Simulation summary

Al2Cu (P-3m1) by GGA-PBEsol → density of states within about 0.2 eV of the Fermi level 0.233 states/eV per atom, mean Fermi velocity 10.52 10⁵ m/s
PtTe, sheet by r2SCAN+rVV10 → density of states within about 0.2 eV of the Fermi level 0.543 states/eV per atom
Br1 P1 V1, two-dimensional (2D) nanosheet, +1% in-plane biaxial strain by GGA-PBEsol → density of states within about 0.2 eV of the Fermi level 0.929 states/eV per atom, largest spin moment on one atom 0.147 μB, energy relative to the unstrained cell 1.886 meV/atom, mean in-plane stress, positive in tension 1.024 N/m
I1 P1 Pd8 (P-4), +1% [110] uniaxial strain by GGA-PBE → density of states within about 0.2 eV of the Fermi level 0.480 states/eV per atom, energy relative to the unstrained cell 0.524 meV/atom, uniaxial stress, positive in tension 1.024 GPa